Compound	Symmetry	Method	Magnetic moment [μB per atom]
orthorhombic tantalum nickel selenide	No. 63	r²SCAN+rVV10	0.0